AgMg2GaTe4 (I-42m) / optPBE-vdW / cell volume per atom: 33.3 Å³ per atom
CsSrAs (P4/nmm) / BEEF-vdW / lowest optical-branch frequency at the BZ center (negative for an imaginary mode): 27.78 1/cm